With PBE+D3, we obtain for alpha-cristobalite SiO$_{2}$ (space group P4$_{1}$2$_{1}$2, tetragonal) (remark: doubtful: it includes the strain energy of another functional's geometry) a ΔE$_{f}$ of -2.87 eV per atom. When it is measured, the formation enthalpy is -909 kJ/mol (α-cristobalite, 298 K).
With HSE06@PBE, we obtain for the (100) face of orthorhombic ZnGeN$_{2}$ (10.9 Å film) an electron affinity χ of 4.17 eV.
With PBEsol, we obtain for TaSiC$_{2}$ (space group P6$_{3}$mc, hexagonal) an atomic volume of 12.2 A^3/atom.
Calculations on ordered Sn$_{0.25}$Si$_{0.75}$ (space group P2$_{1}$/m, monoclinic) with r2SCAN yield an a-axis lattice constant of 6.666 Å, a b-axis lattice constant of 3.952 Å and a lattice constant c of 7.053 Å.